{"formula": "Na2CN2", "sg": "C2/m", "xc": "the study of doping limits (r²SCAN, against HSE06's band edges)", "n-type doping limit below the conduction-band bottom [eV]": 0.427, "p-type doping limit above the valence-band top [eV]": 1.23}